Simulation summary

N2O on the GaN(0001) surface with 3/4 ML OH and 1/4 ML H2O on the top Ga atoms, associative (non-dissociative) adsorption at 0.95 nm⁻²
functional: r2SCAN+rVV10
remark: the slab has an unscreened polarization field; the surface is metastable, as it has a lower form
d_min(H···N) for O-H···N hydrogen bonds donated by the surface: 2.19 Å
maximum adsorption-induced N–O bond length change: -0.004 Å
largest Δr(N–N) upon adsorption: -0.001 Å

dicobalt hexacarbonyl tert-butylacetylene adsorbed on Ge(100)-(2×1), with one OH and one H on each dimer, and every OH on the same side of the row, coverage 0.78 per nm², intact
functional: r2SCAN+rVV10
min. d(H···O), H-bond with surface O-H as the donor: 2.03 Å
maximum adsorption-induced Co–C bond length change: 0.010 Å

HBr adsorbed on low-cristobalite SiO2(101) with a surface Si–H density of 4.9 nm⁻², associative (non-dissociative) adsorption at 0.61 nm⁻²
functional: r2SCAN+rVV10
minimum H-bond length, adsorbate Br-H···O (H···acceptor distance): 2.05 Å
maximum adsorption-induced Br–H bond length change: 0.011 Å